With harmonic transition-state theory on optB88-vdW//rev-vdW-DF2, we obtain for *HCOOH → *CHOH + *O over Ru(10$\bar{1}$1) (remark: the same calculation in rev-vdW-DF2 missed its lab check on barriers) a log10 of the forward rate constant in s⁻¹ (200 °C) of 7.8, a log10 of the forward rate constant in s⁻¹ (300 °C) of 8.9, a log10 of the forward rate constant in s⁻¹ (400 °C) of 9.6, a log10 of the backward rate constant in s⁻¹ (300 °C, per site at unit coverages) of 2.4 and a log10 of the reaction probability per collision from the gas (300 °C) of -0.3. With harmonic transition-state theory on optB88-vdW//rev-vdW-DF2, we obtain for BF(a) + H(a) → HF(a) + B(a) on Mo(321) (remark: the same calculation in rev-vdW-DF2 missed its lab check on barriers; only an estimate, as no saddle converged) a log10 of the forward rate constant in s⁻¹ (200 °C, per site at unit coverages) of -5.4, a log10 of the forward rate constant in s⁻¹ (300 °C, per site at unit coverages) of -2.0, a log10 of the forward rate constant in s⁻¹ (400 °C, per site at unit coverages) of 0.3 and a log10 of the backward rate constant in s⁻¹ (300 °C, per site at unit coverages) of 13.1.